Computed values

formula & symmetry & functional & bulk modulus [GPa] & observed \\
\hline
LaYIr2Al & Imm2 & r2SCAN & 116 & - \\
Zn₃Co₂La & Pmma & r2SCAN & 87 & - \\
RuCaSi & P4/nmm & r2SCAN & 73 & - \\
KNOF₂ & Pnma & r2SCAN & 19 & - \\
Zn₂AgMgBa₂ & Ibam & r2SCAN & 24 & - \\
Ni₅ZrB₂ & Immm & r2SCAN & 238 & - \\
InPd₆Hf & P4/mmm & r2SCAN & 174 & - \\
rock-salt manganese telluride & Fm-3m & r²SCAN+rVV10 & 58 & MnTe (P63/mmc): bulk modulus 54 GPa \\